formula & case & method & remark & result \\
\hline
bare Cu(100) & reaction HfCp(NMe2)3 → C11H22HfN3* + H* (by C-H scission; HfCp(NMe2)3 = (cyclopentadienyl)tris(dimethylamido)hafnium), 1.01 nm² cell & rev-vdW-DF2//r²SCAN+rVV10 & not checked against measurements & adsorbed-product state energy with respect to the isolated reactants -0.59 eV \\
bare tungsten(110) & tris(acetylacetonato)ruthenium adsorbed, 1.48 nm² cell, gas at 10 Pa & transition-state theory on rev-vdW-DF2//r²SCAN+rVV10 & this method missed its lab check on desorption; crowded by its periodic images; the adsorbed molecule has a nearly broken bond & log10 of the equilibrium fractional coverage by the intact molecule at 250 °C, ignoring reactions 0.0 \\
methylated amorphous SiO2 (a model of SiOCH), with 2.8 Si-CH3 and 1.4 OH per nm², carrying the product of O-H* + Mo(C6H6)2 → O-Mo(C6H6)(C6H6·H)* & reaction Mo(C6H6)(C6H6·H)* + H2 → MoH(C6H6)* + C6H6·H2, 1.45 nm² cell, gas at 10 Pa & transition-state theory on ωB97M-V//r²SCAN+rVV10 & not checked against measurements; a lower path may exist; one patch of a glass that a learned potential made; the slab may have a lower form; with estimated vibrations & log10 of the rate constant from the adsorbed state in s⁻¹ at 250 °C -1.1 \\
a-Al$_2$O$_3$ slab with 7.2 surface OH per nm² & reaction Ru(cymene)(chd) → Ru(cymene)* + chd (Ru(cymene)(chd) = (1,3-cyclohexadiene)(p-cymene)ruthenium), 1.11 nm² cell, gas at 10 Pa & transition-state theory on rev-vdW-DF2//r²SCAN+rVV10 & this method missed its lab check on sticking probabilities; a lower path may exist; crowded by its periodic images; includes a surface proton's move; one patch of a glass that a learned potential made; the products lie above the transition state; the saddle may be that of another motion; the slab has a lower form & log10 of the rate constant from the adsorbed state in s⁻¹ at 250 °C -1.3 \\